MoTaW2 (space group P2/m) was studied in GGA-PBEsol, where its formation energy equals -0.09 eV/atom.
Within LAK, CaMgYZn (space group P4mm) (remark: doubtful: it includes the strain energy of another functional's geometry) is found to have a formation energy of -0.19 eV/atom.